With HSE06, we obtain for YFe2GeSi in I4mm (-0.75% biaxial strain in the (001) plane) (remark: doubtful: the run may have ended in a false, metastable or unconverged electronic or spin state) a magnetic moment per atom of 0.5 Bohr magnetons per atom.
With SOGGA, we obtain for Ti<sub>2</sub>Ag<sub>3</sub> in #12 a magnetic moment per atom of 0.4 Bohr magnetons per atom.
Calculations on Ag<sub>2</sub>CoSnS<sub>4</sub> in #121 (ε<sub>biax</sub> = -0.8% in the (100) plane) with r2SCAN yield a magnetic moment per atom of 0.0 Bohr magnetons per atom.
Calculations on MnRu in #123 with PBEsol yield a magnetic moment per atom of 0.0 Bohr magnetons per atom.
Calculations on Pt<sub>7</sub>Ni in #225 (+2% equibiaxial strain in (001), other strain components zero) with PBEsol (remark: doubtful) yield a magnetic moment per atom of 0.3 Bohr magnetons per atom.
Calculations on MnGa<sub>4</sub> in #229 (ε<sub>biax</sub> = -1% in the (001) plane) with r2SCAN yield a magnetic moment per atom of 0.0 Bohr magnetons per atom.
With LAK, we obtain for HfW2TiO8 in Imm2 (on the lattice of HfZr2TiO8) a magnetic moment per atom of 0.1 Bohr magnetons per atom.
Calculations on Zn<sub>3</sub>Pt<sub>6</sub>CoNi<sub>2</sub> in #12 with AM05 (remark: doubtful) yield a magnetic moment per atom of 0.3 Bohr magnetons per atom.